Relaxed structures from a DFT study of interstitial O near the interface of HfO2/SiO2 on Si(110)

They can include metastable forms and reference structures, such as a clean host or a free molecule. Learned potentials proposed many of the starting structures, and made any amorphous part.

A periodic cell (H8Hf68O261Si244, charge -2), relaxed in HSE06:
581
Lattice="10.8885 11.549 0 -10.8885 11.549 0 -0.6497 0.8591 35.8661" pbc="T T T"
Si 2.397 5.851 0.188
Si 2.545 9.858 0.248
Si 2.394 17.413 0.187
Si -2.866 5.994 0.329
Si 1.17 7.905 0.326
Si -4.167 7.975 0.274
Si 6.707 7.977 0.272
Si -8.351 9.865 0.262
Si -2.977 10.041 0.333
Si -2.868 17.553 0.295
Si 1.163 19.466 0.334
Si 7.888 10.046 0.35
Si -4.119 15.513 0.383
Si 6.761 15.519 0.394
Si 6.487 11.943 0.524
Si -2.773 13.598 0.522
Si 8.102 13.602 0.542
Si -8.298 13.684 0.488
Si 2.586 13.692 0.468
Si 1.111 3.939 0.561
Si -9.659 11.777 0.581
Si 1.236 11.776 0.556
Si -4.378 11.927 0.553
Si 1.108 15.497 0.551
Si 3.924 5.963 2.093
Si 3.922 17.518 2.093
Si -5.581 7.91 2.191
Si 5.3 7.909 2.191
Si -7.002 9.799 2.233
Si 3.878 9.799 2.231
Si -1.547 5.983 2.309
Si -0.162 7.919 2.296
Si -1.55 9.857 2.265
Si -5.534 15.62 2.296
Si 5.341 15.619 2.299
Si -1.553 17.531 2.287
Si -0.174 19.47 2.297
Si -1.569 21.406 2.279
Si -1.452 2.1 2.439
Si -5.705 11.751 2.422
Si 5.169 11.757 2.402
Si -1.439 13.645 2.422
Si -6.95 13.726 2.391
Si 3.921 13.728 2.385
Si -0.128 0.171 2.467
Si -0.195 4.056 2.463
Si -0.108 11.72 2.457
Si -0.193 15.609 2.457
Si 2.59 5.988 4.12
Si 2.588 17.542 4.12
Si -2.884 5.998 4.23
Si -4.27 7.897 4.167
Si 1.19 7.893 4.219
Si 6.613 7.895 4.166
Si -8.321 9.795 4.205
Si -2.89 9.81 4.206
Si 2.568 9.794 4.207
Si 7.987 9.811 4.217
Si 6.633 11.736 4.241
Si -4.226 15.621 4.24
Si 6.656 15.624 4.241
Si -2.884 17.548 4.216
Si 1.185 19.444 4.217
Si 1.208 4.089 4.317
Si -9.642 11.734 4.315
Si -4.244 11.734 4.254
Si 1.249 11.734 4.314
Si -8.346 13.706 4.274
Si -2.901 13.669 4.255
Si 2.537 13.709 4.274
Si 7.977 13.67 4.269
Si 1.206 15.642 4.313
Si 3.913 5.978 6.095
Si -5.609 7.894 6.099
Si 5.278 7.891 6.098
Si -6.954 9.815 6.129
Si -1.53 9.81 6.141
Si 3.935 9.814 6.13
Si 5.276 11.75 6.147
Si -5.605 15.611 6.139
Si 5.281 15.615 6.142
Si -1.531 17.538 6.141
Si 3.912 17.531 6.096
Si -1.534 21.361 6.146
Si -1.526 2.13 6.183
Si -0.168 4.067 6.223
Si -1.53 5.988 6.15
Si -0.15 7.894 6.155
Si -5.608 11.748 6.154
Si -0.17 11.742 6.161
Si 10.717 11.742 6.165
Si -6.955 13.684 6.158
Si -1.522 13.68 6.174
Si 3.932 13.688 6.157
Si -0.168 15.619 6.221
Si -0.153 19.445 6.153
Si -2.902 5.985 8.048
Si -4.281 7.891 8.029
Si 6.608 7.89 8.026
Si -9.665 11.744 8.03
Si 1.226 11.746 8.024
Si -2.904 17.533 8.039
Si 1.208 4.051 8.139
Si 2.576 5.965 8.06
Si 1.229 7.906 8.063
Si -8.307 9.825 8.062
Si -2.915 9.809 8.058
Si 2.583 9.825 8.063
Si 7.97 9.811 8.062
Si -4.257 11.753 8.068
Si 6.629 11.755 8.062
Si -8.318 13.68 8.071
Si -2.89 13.68 8.098
Si 2.571 13.683 8.071
Si 7.997 13.681 8.108
Si -4.254 15.6 8.062
Si 1.208 15.602 8.139
Si 6.635 15.603 8.064
Si 2.577 17.517 8.063
Si 1.226 19.455 8.059
Si -1.473 6 9.903
Si -5.644 7.887 9.948
Si 5.243 7.887 9.942
Si -0.193 11.729 9.857
Si -1.476 17.547 9.895
Si -0.196 23.279 9.864
Si -1.487 2.125 10.013
Si 3.911 5.932 10.021
Si -0.138 7.921 9.967
Si -6.983 9.826 10.024
Si -1.538 9.818 9.965
Si 3.909 9.828 10.024
Si -5.624 11.752 9.978
Si 5.265 11.756 9.973
Si -7 13.684 10.017
Si -1.484 13.674 10.001
Si 3.89 13.689 10.017
Si -5.588 15.576 9.999
Si 5.305 15.579 10.003
Si 3.912 17.483 10.027
Si -0.144 19.469 9.96
Si -1.542 21.368 9.971
Si -0.163 4.072 10.066
Si -0.163 15.623 10.066
Si -9.775 11.73 11.749
Si 1.125 11.728 11.735
Si -2.8 6.001 11.789
Si -4.184 7.88 11.768
Si 6.698 7.881 11.764
Si -4.223 11.769 11.849
Si 6.667 11.774 11.845
Si -8.528 13.715 11.839
Si 2.361 13.719 11.837
Si -4.038 15.571 11.788
Si 6.858 15.573 11.795
Si -2.812 17.548 11.775
Si 1.241 7.867 11.875
Si -2.855 9.826 11.925
Si 8.026 9.826 11.93
Si 1.233 19.414 11.867
Si 2.54 5.94 11.97
Si -8.379 9.841 11.952
Si 2.521 9.842 11.958
Si -2.786 13.607 11.957
Si 8.109 13.607 11.978
Si 2.539 17.491 11.976
Si 1.026 4.069 12.117
Si 1.024 15.621 12.122
Si -5.523 15.656 13.509
Si 5.368 15.657 13.508
Si -5.744 11.984 13.596
Si 5.148 11.993 13.592
Si -7.055 13.896 13.577
Si 3.832 13.901 13.577
Si -5.504 8.013 13.664
Si 5.382 8.011 13.663
Si -6.799 9.921 13.717
Si 4.1 9.928 13.729
Si -0.13 11.707 13.676
Si -0.139 23.249 13.699
Si -1.61 5.993 13.79
Si 4.069 6.013 13.773
Si -0.078 7.779 13.785
Si -1.398 9.684 13.823
Si -1.628 17.536 13.777
Si 4.07 17.563 13.781
Si -0.1 19.321 13.766
Si -1.415 21.229 13.836
Si -1.667 1.893 14.112
Si -0.448 3.99 14.136
Si -1.661 13.44 14.073
Si -0.465 15.538 14.135
O 1.226 11.868 14.645
O -9.66 11.827 14.659
H 5.864 12.251 14.841
H -2.604 6.2 14.879
O -4.538 8.342 14.945
O 6.354 8.335 14.939
H -5.042 12.222 14.858
H -2.619 17.745 14.868
O -7.607 14.343 15.092
O 3.286 14.346 15.096
O 0.814 7.799 15.192
O -5.272 15.515 15.172
O 5.626 15.513 15.17
O 0.799 19.316 15.166
O 3.496 5.483 15.252
O -2.139 9.318 15.251
O -7.056 9.692 15.332
O 3.864 9.703 15.348
O 3.507 17.031 15.263
O -2.151 20.864 15.267
O -2.623 13.002 15.352
O 8.244 13.025 15.392
O 0.25 4.243 15.628
O 0.186 15.777 15.649
Si -6.797 15.592 15.822
Si 4.104 15.589 15.827
Si -3.611 9.225 15.927
Si 7.259 9.227 15.935
O -4.022 10.79 16.084
O 6.849 10.797 16.071
Si -9.647 11.497 16.232
Si 1.252 11.543 16.218
O 0.431 10.158 16.347
O 0.415 21.664 16.353
Si 0.9 20.133 16.55
Si 0.916 8.631 16.569
Si -3.235 12.125 16.6
Si 7.621 12.125 16.624
Si -7.461 9.86 16.867
Si 3.446 9.92 16.875
O -8.207 11.299 16.919
O 2.703 11.359 16.88
O -10.393 12.666 16.988
O 0.522 12.708 16.991
O 2.404 20.174 17.131
Si -0.136 4.503 17.17
O 2.419 8.69 17.16
Si -0.216 16.025 17.19
O -1.49 5.387 17.322
O -3.687 8.486 17.336
O 7.154 8.505 17.348
O -1.579 16.888 17.344
O -6.874 15.486 17.4
O 4.046 15.475 17.406
O -4.304 12.998 17.458
O 6.543 12.959 17.519
O -2.07 11.639 17.608
O 8.79 11.628 17.62
O -0.041 8.052 17.698
O -0.064 19.546 17.67
O -0.477 3.152 17.975
O 1.046 5.262 17.97
O -6.365 9.838 18.048
O -0.535 14.675 18.004
O 0.954 16.782 17.998
O 4.523 9.954 18.073
Si 0.464 1.916 18.369
Si 0.467 13.483 18.387
O -3.823 5.89 18.625
O -3.897 17.46 18.598
Si -2.235 5.756 18.689
Si -2.32 17.29 18.705
Si -4.357 13.361 19.046
O -8.971 13.859 18.964
O 1.907 13.911 18.991
O -1.896 7.327 19.148
Si 6.522 13.354 19.105
O -1.938 18.866 19.129
Hf -4.023 7.934 19.181
Hf -4.073 19.476 19.193
Si -0.436 19.516 19.221
Si -0.408 8.018 19.255
O -3.588 14.724 19.338
O 7.312 14.72 19.322
Hf -7.249 15.258 19.331
Hf 3.657 15.293 19.339
Hf -1.762 11.146 19.49
Hf 9.106 11.103 19.49
O -0.122 1.009 19.607
Si 1.236 5.541 19.579
O -6.104 7.816 19.614
O 4.744 7.942 19.63
Si -6.666 9.383 19.604
Si 4.224 9.522 19.635
O -0.105 12.56 19.616
O -5.887 13.597 19.617
Si 1.173 17.037 19.608
O 5.017 13.616 19.734
O 2.818 5.586 19.814
O 2.758 17.063 19.787
O -3.131 9.608 19.866
O 7.703 9.621 19.863
O -3.65 12.144 19.898
O -1.875 4.966 20.048
O 0.574 6.972 19.985
O -0.497 9.463 19.967
O -8.167 9.65 20.048
O 7.273 12.167 19.962
O 0.534 18.494 19.99
O -0.531 20.95 19.962
O 2.735 9.854 20.092
O -1.972 16.559 20.105
O 0.588 4.335 20.423
O -5.894 16.325 20.447
O 0.473 15.908 20.514
O 5.026 16.381 20.479
Hf -3.887 4.562 20.705
O -5.626 10.016 20.662
O 5.242 10.154 20.71
Hf -3.943 16.077 20.764
O -4.133 6.743 21.011
Hf -9.286 13.01 21.026
O -4.244 18.257 20.997
Hf 1.589 13.053 21.074
O -7.867 14.475 21.105
O 3.001 14.528 21.109
Hf 4.405 6.635 21.37
O 9.03 11.241 21.513
O -1.887 11.338 21.515
O -7.728 11.915 21.465
Hf 4.563 18.232 21.472
Hf -3.972 10.717 21.57
Hf 6.911 10.773 21.61
O 3.16 12.065 21.753
Hf -6.253 13.498 21.834
Hf -0.788 4.547 21.882
O 2.988 7.963 21.939
O -10.176 11.202 21.976
O 0.712 11.235 21.956
Hf 4.583 13.667 21.961
O 6.391 14.63 22.044
Hf -0.859 16.379 21.977
O 3.139 19.525 22.029
O -1.316 7.549 22.106
Hf -8.426 9.983 22.051
Hf 2.453 10.024 22.11
O -4.539 14.592 22.073
O -1.416 18.884 22.15
Hf -0.94 20.912 22.225
Hf -0.886 9.534 22.272
O -2.763 5.027 22.464
O -5.221 11.924 22.558
O 5.652 12.032 22.617
O -2.924 16.613 22.575
O -3.118 20.73 22.556
O -1.461 2.799 22.652
O -3.076 9.255 22.655
O 1.02 2.152 22.797
O 3.412 5.587 22.81
Hf -3.086 7.132 22.818
O 1.031 13.737 22.834
O -1.441 14.596 22.805
O 3.451 17.141 22.783
Hf -3.275 18.67 22.876
O 0.927 20.286 22.858
O 0.458 5.492 22.953
O 5.487 7.469 23.009
O 0.934 8.835 22.968
O 0.581 17.128 22.99
O -5.226 7.453 23.102
Hf 10.161 12.386 23.237
Hf -0.777 12.559 23.293
Hf 1.696 6.969 23.382
Hf 1.834 18.544 23.457
O -7.127 13.662 23.604
O -7.178 10.072 23.693
O 3.731 10.101 23.721
Hf 7.583 14.41 23.738
O 3.788 14.452 23.705
O 8.222 12.474 23.843
O -1.07 10.627 23.902
O -2.657 12.63 23.927
Hf -3.374 14.575 23.87
O -1.105 21.987 23.868
O 6.008 16.23 24.424
Hf -6.111 11.854 24.53
O -4.888 16.13 24.515
Hf 4.053 16.417 24.529
Hf -5.993 8.621 24.59
Hf 4.795 8.569 24.596
O 6.263 10.129 24.596
O -4.694 10.241 24.599
Hf 4.972 11.715 24.577
O -2.502 6.593 24.715
Hf -8.922 13.851 24.702
Hf 1.938 13.88 24.743
Hf -6.677 16.909 24.673
O 3.162 7.258 24.764
O 6.075 13.418 24.821
O -2.665 18.419 24.824
O 3.38 18.675 24.834
O -4.83 13.406 24.874
O -10.699 12.725 24.994
O 0.217 12.789 25.037
O 2.381 4.3 25.192
O 0.666 6.738 25.329
Hf -2.679 10.612 25.345
O 3.153 12.357 25.264
O 2.141 15.854 25.264
Hf 8.27 10.511 25.43
O -7.94 12.227 25.388
O 0.737 18.375 25.359
O -5.371 18.418 25.523
O -2.907 3.498 25.613
O -1.425 9.096 25.783
O -2.999 15.026 25.796
Hf -3.733 5.454 25.983
O -4.971 7.12 25.962
O -1.161 20.796 26.039
Hf -1.092 7.288 26.11
Hf -1.052 18.887 26.071
Hf -3.775 17.082 26.272
O 8.846 12.054 26.444
O -1.899 11.983 26.471
O -6.387 9.249 26.551
O 4.645 9.158 26.603
O -5.801 11.812 26.601
O 5.25 11.776 26.643
O 3.966 16.974 26.643
O 3.933 5.47 26.773
Hf 1.817 5.712 26.804
Hf -4.504 13.855 26.812
Hf 6.525 13.88 26.758
Hf 1.829 17.243 26.811
O -9.346 13.643 26.89
O 1.67 13.63 26.901
Hf -11.024 12.086 27.034
O 7.372 9.877 27.102
O -3.56 9.991 27.057
Hf -0.052 12.087 27.076
O -1.966 17.42 27.141
O 4.481 14.118 27.225
O -2.325 6.147 27.336
O -6.536 14.081 27.345
Hf -6.39 7.385 27.409
O -9.222 10.841 27.415
O 1.804 10.836 27.388
Hf 3.296 12.374 27.424
O 6.315 15.801 27.403
Hf 4.741 7.293 27.543
Hf -7.717 12.365 27.46
O 0.134 4.757 27.566
O 2.465 7.534 27.597
O -4.687 15.708 27.573
O 0.285 16.213 27.601
O 2.469 19.106 27.622
O -4.286 18.308 27.719
Hf -5.206 10.32 27.884
O -0.159 7.506 27.982
Hf 5.73 10.212 27.973
O -0.136 18.995 27.98
Hf 1.237 9.005 28.282
Hf 1.099 20.602 28.28
O 2.413 4.505 28.422
O -4.095 12.785 28.444
Hf 4.492 15.763 28.42
O -0.49 1.774 28.456
O -0.435 10.465 28.495
O -0.353 13.335 28.505
Hf -6.519 15.771 28.51
O 2.562 16.13 28.492
O -0.531 22.019 28.503
O 6.842 13.182 28.551
Hf 0.995 3.054 28.68
Hf 1.116 14.621 28.703
O -5.565 8.579 28.894
Hf -1.119 5.71 28.968
O 4.336 11.48 29.042
Hf -1.042 17.218 28.953
O 5.01 17.659 28.981
O 5.227 8.631 29.108
O -6.681 11.438 29.051
O 4.55 6.097 29.27
O -8.354 13.383 29.346
O 2.684 13.399 29.29
O -2.625 4.643 29.748
O 8.031 11.299 29.726
O -2.564 16.165 29.681
Si -1.231 10.652 29.9
O -2.74 11.208 29.862
Si -1.388 22.196 29.865
Si -3.577 12.586 29.961
Si 7.326 12.726 30.007
O 0.181 4.341 30.144
O 1.861 8.959 30.099
O 0.259 15.915 30.146
O 1.725 20.519 30.095
O 4.727 14.88 30.332
O -6.238 14.853 30.386
O -1.675 20.734 30.384
O -1.363 9.2 30.516
O -2.601 13.731 30.516
Hf -5.474 7.304 30.565
Hf -6.816 12.703 30.599
Hf 4.131 12.715 30.609
O -1.158 18.294 30.637
O -1.155 6.729 30.672
Hf 5.313 7.258 30.716
O 8.36 13.764 30.659
O -3.612 7.735 30.91
O -0.31 11.554 30.878
O -4.879 12.423 30.896
O -0.475 23.046 30.892
O 6.051 12.505 30.964
Si -2.706 15.27 31
Si -2.695 3.767 31.089
O -3.681 19.096 31.074
Si -2.046 7.939 31.218
Si -2.122 19.437 31.206
O -6.885 8.403 31.356
Si 2.415 20.048 31.489
O 4.013 8.409 31.616
Si 2.421 8.513 31.556
O 0.423 2.323 31.698
Si 0.059 3.907 31.711
O 0.494 13.905 31.693
Si 0.07 15.471 31.703
Si 5.233 15.654 31.711
O 4.926 17.211 31.666
O -4.071 15.429 31.836
Si -5.67 15.608 31.761
O 6.82 15.468 31.919
O -5.994 17.153 31.853
O 1.813 18.608 31.933
O 1.775 7.078 31.95
O -1.484 4.104 32.138
Si -11.113 12.45 32.148
O -1.495 15.586 32.063
O -7.601 11.81 32.167
O 3.314 11.801 32.156
Si -0.151 12.489 32.158
O 1.117 4.67 32.669
O 1.934 9.563 32.678
O 1.085 16.241 32.697
O 2.032 21.064 32.678
O -1.972 8.247 32.81
O 4.437 14.748 32.833
O -1.894 19.862 32.763
O -1.568 12.674 32.925
O -6.412 14.648 32.87
O 9.279 12.659 32.958
Si -8.61 11.034 33.149
O -10.043 11.768 33.136
Si 1.296 6.198 33.194
Si 2.298 11.054 33.16
O 0.9 11.857 33.198
Si 1.299 17.772 33.195
O -0.165 6.609 33.725
O -0.153 18.203 33.727
Si -1.318 7.64 34.121
Si -1.311 19.24 34.098
O 2.281 6.402 34.494
Si -1.932 12.711 34.489
Si 8.96 12.709 34.523
Si -6.526 14.61 34.48
Si 4.364 14.659 34.45
O 2.288 17.973 34.493
O -8.151 10.941 34.721
O 2.779 10.925 34.724
H -5.715 8.792 34.949
H 5.158 8.802 34.948
O -2.726 11.344 34.883
O 8.173 11.344 34.926
O -2.76 14.045 34.916
O 2.825 14.649 34.943
O -2.46 18.44 34.91
O -2.442 6.836 34.96
O -0.654 8.816 35.024
O 5.044 13.286 35.005
O 8.145 14.048 34.953
O -8.073 14.616 34.954
O -5.782 15.958 35.011
O 5.117 15.997 34.994
O -0.655 20.398 35.028
O -5.857 13.242 35.053
O -0.518 1.262 35.265
H -0.485 4.608 35.295
O -0.547 12.813 35.276
H -0.496 16.18 35.29
